Simulation summary

| compound | symmetry | functional | result |
|---|---|---|---|
| K3LiU2Te6 | C2/m | r²SCAN+rVV10 | sizes of spin moments (with spin-orbit coupling, U) 2.07 μB; net spin moment (with spin-orbit coupling) 3.82 μB per formula unit |
| C14H12CaN2O10 | P-1 | r²SCAN+rVV10 | electron mass (along a) 5.5 m_e |
| UCu2Ge2 | I4/mmm | r2SCAN | electrons per atom (filled shells, U 6d) 2.7; band centre from the Fermi level (filled shells, U 6d) -3.27 eV; electrons per atom (filled shells, U 5f) 3.0; band centre from the Fermi level (filled shells, U 5f) -0.54 eV; electrons per atom (filled shells, Cu 3d) 9.7; band centre from the Fermi level (filled shells, Cu 3d) -3.64 eV |
| CaCuAl | Pbcm | r2SCAN | resistivity times mean free path along worst axis 28.6 ×10⁻¹⁶ Ω m² |
| YPSe3S | P-1 | r2SCAN | r2SCAN gap without the coupling 1.61 eV |
| ZnSiP | Cm | r²SCAN+rVV10 | permittivity at 633 nm (ε1) 15; permittivity at 633 nm (ε2) 1.9 |
| YPd6In | P4/mmm | r2SCAN | nearest neighbours (Pd–In) 2.82 Å; nearest neighbours (Pd–Pd) 2.82 Å; nearest neighbours (Y–Pd) 2.87 Å |
| Zr3RhIr2Ga3 | P-62m | r2SCAN | electrons per atom (filled shells, Ga 4s) 1.1; band centre from the Fermi level (filled shells, Ga 4s) -7.02 eV; electrons per atom (filled shells, Ga 4p) 2.3; band centre from the Fermi level (filled shells, Ga 4p) -3.08 eV |
| ScFeGa | Imma | r2SCAN | site moments (Sc) -0.40 μB; site moments (Fe) 2.49 μB; site moments (Ga) -0.04 μB |
| TaMnPt2 | P4/mmm | r2SCAN | sizes of spin moments (with spin-orbit coupling, Ta) 0.69 μB; sizes of spin moments (with spin-orbit coupling, Mn) 3.11 μB; net spin moment (with spin-orbit coupling) 2.04 μB per formula unit |
| Na3NdTb2Se6 | C2/m | r²SCAN+rVV10 | hole mass (along a) 0.77 m_e; hole mass (along b) 0.78 m_e; hole mass (normal to the ab plane) 1.5 m_e |
| RbVO3 | Pbcm | r²SCAN shifted to the HSE06 gap | refractive index at long wavelengths 1.84; electronic permittivity 3.38; refractive index at 589 nm 1.88; birefringence at long wavelengths 0.142; birefringence at 589 nm 0.146; Abbe number 26 |
| NpMoO4(OH)2 | P-1 | r²SCAN+U | volume 11.3 Å³/atom |
| Tl3SbO7 | Cmcm | r2SCAN | states at the Fermi level 0.029 per eV per atom |
| La2Au2Zn15 | R-3m | r2SCAN | field gradient Vzz (La) -2.94 ×10²¹ V/m²; field gradient's asymmetry (La) 0.00; quadrupole coupling size (La) 14.6 MHz; highest NQR line (La) 3.14 MHz |
| ScNiAlN | P4/nmm | r2SCAN | electrons per atom (filled shells, N 2p) 4.3; band centre from the Fermi level (filled shells, N 2p) -4.72 eV |
| Na2Mn2Cl3F3 | R32 | r²SCAN+U shifted to the HSE06 gap | refractive index at long wavelengths 1.62; electronic permittivity 2.63; refractive index at 589 nm 1.64; birefringence at long wavelengths 0.013; birefringence at 589 nm 0.014; Abbe number 45 |
| GaCr5Se8 | C2/m | r2SCAN | mean Bader basin volume (Ga) 27.2 Å³; mean Bader basin volume (Cr) 10.6 Å³; mean Bader basin volume (Se) 27.5 Å³ |
| V6CoAu | Pm-3 | r2SCAN | magnetisation 0.050 T; spin polarisation at Fermi level -2 % |
| V5Zn | Cmmm | r2SCAN | resistivity times mean free path along worst axis 24.2 ×10⁻¹⁶ Ω m² |
| Ni2Pd2Pt5 | C2/m | r2SCAN | site moments (Ni) 1.16 μB; site moments (Pd) 0.23 μB |
| SrPb2CrF8 | P-1 | HSE06 | calculated least direct gap 3.92 eV; calculated band gap with spin-orbit coupling 3.48 eV |
| LaCuPBr | R-3m | HSE06 | calculated least direct gap 1.79 eV; calculated band gap with spin-orbit coupling 1.42 eV |
| C6H4CuN2O10 | C2/c | r²SCAN+rVV10 shifted to the HSE06 gap | refractive index at long wavelengths 1.87; electronic permittivity 3.49; refractive index at 589 nm 1.94; birefringence at long wavelengths 0.501; birefringence at 589 nm 0.573; Abbe number 14 |